Computed values

Within r2SCAN, with a core hole, MoRe₂B₆ [Cmcm, #63] (element: B) is found to have a mean B 1s binding energy with a core hole of 187.25 eV and a range of the B 1s binding energies over the sites of 0.14 eV.
W₂ReTc [Fm3̄m, #225] was studied in PBEsol, where its density equals 18.00 g/cm³, its energy above competing phases equals 87 meV/atom and its states at Fermi level equals 0.94 per eV per atom.